Calculated properties

| Compound | Case | Method | Remark | Segregation energy from a substitutional site in bulk Si (negative if bound) [eV] |
|---|---|---|---|---|
| As substituting for Si at the Σ5 (210)[001] symmetric tilt grain boundary in diamond-cubic Si | substituting for Si on the boundary plane, charge 0, one solute atom per 0.99 nm² | r2SCAN | not checked against measurements; a carrier is delocalized, so it depends on the cell's size | -0.07 |